We ran r2SCAN+rVV10 on Fm-3m NaCl(100) on I-42d CuInSe2(110) and found that its work of separation is 0.299 J/m², its shortest distance across is 2.70 Å and its interface dipole is -1.38 eV. We ran r2SCAN+rVV10 with HSE06 band edges on Pnnm FeP2(010) on I-42d CuGaS2(103) and found that its valence offset (film less substrate) is -0.450 eV and its conduction offset (film less substrate) is -1.02 eV.